Computed values

Crystal & Case & Theory & Remark & Energy of the defect at the boundary minus that of the same defect in bulk IrAl [eV] \\
\hline
diffusion of the interstitial N along the Σ3 (111)[1-10] symmetric tilt grain boundary in CsCl-type IrAl & - & r²SCAN & not checked against measurements & -2.53 \\
diffusion of the Ir self-interstitial along the coincidence interface of IrAl(110) with Ta-terminated WC-type TaN(0001) & matched at 9:16 surface cells, rotated by 5.9°, TaN strained by -0.4% and -4.2% & RPBE & the same calculation in r2SCAN missed its lab check; an idealized interface & -3.42 \\